| Crystal | Symmetry | Case | Functional | E_f [eV per atom] |
|---|---|---|---|---|
| intermetallic Y3Ag2 | P4/mbm | spin-paired calculation | r2SCAN+rVV10 | -0.20 |